DFT results

1. Ge2(CN2)3(10-14) slab [R-3c]: r²SCAN ionization energy 6.2 eV
2. MgNbO3(01-14) slab [P-3c1]: r²SCAN ionization energy 3.5 eV
3. Zn5O4F2 [Cm], (010) surface: r²SCAN ionization energy 6.0 eV
4. KLaO2 [R-3m], (0001) surface: r²SCAN ionization energy 1.8 eV